DFT results

With HSE06, we obtain for SnH6C2OSF2 (P-1) a calculated least direct gap of 5.49 eV, a calculated band gap with spin-orbit coupling of 5.07 eV and a calculated least direct gap with spin-orbit coupling of 5.46 eV.

Calculations on NaTiI4 (P2/m) with HSE06 yield a calculated least direct gap of 2.58 eV and a calculated band gap with spin-orbit coupling of 2.10 eV.

Calculations on β-silylpotassium (Pnma) with r2SCAN yield a calculated least direct gap of 2.70 eV.

With HSE06, we obtain for TlRe6Se8Cl3 (P-1) a calculated least direct gap of 2.22 eV, a calculated band gap with spin-orbit coupling of 2.06 eV and a calculated least direct gap with spin-orbit coupling of 2.09 eV.

With r2SCAN, we obtain for Cs2ThW3O12 (R-3m) a calculated least direct gap of 2.53 eV and a calculated band gap with spin-orbit coupling of 2.22 eV.

Calculations on Fr4PtS (P4/mmm) with HSE06 yield a calculated least direct gap of 1.83 eV, a calculated band gap with spin-orbit coupling of 1.45 eV and a calculated least direct gap with spin-orbit coupling of 1.45 eV.

With HSE06, we obtain for Ba3Sc2S6 (I4/mmm) a calculated least direct gap of 1.94 eV and a calculated band gap with spin-orbit coupling of 1.94 eV.

Calculations on ZnAlON (Pca21) with HSE06 yield a calculated least direct gap of 3.67 eV and a calculated band gap with spin-orbit coupling of 3.67 eV.

Calculations on Sr8La3Ru3O21 (P1) with r2SCAN yield a calculated least direct gap of 0.12 eV.

With HSE06, we obtain for Pr4B4O11F2 (C2/c) (remark: 4f levels left out) a calculated least direct gap of 6.86 eV.

Calculations on Ag3AuIn3O8 (P-1) with HSE06 yield a calculated least direct gap of 1.41 eV and a calculated band gap with spin-orbit coupling of 1.28 eV.

With HSE06, we obtain for Fr2RbScF6 (Fm-3m) a calculated least direct gap of 8.41 eV, a calculated band gap with spin-orbit coupling of 8.20 eV and a calculated least direct gap with spin-orbit coupling of 8.20 eV.

With HSE06, we obtain for K3TlPa2Se6 (C2/m) a calculated least direct gap of 2.17 eV.

Calculations on Rb2Li2ZrO4 (C2/m) with r2SCAN yield a calculated least direct gap of 4.26 eV.

With HSE06, we obtain for SrCe2Se2F4 (I4/mmm) a calculated least direct gap of 2.16 eV.

Calculations on Ag2TcO2F4 (C2/m) with r2SCAN yield a calculated least direct gap of 1.25 eV.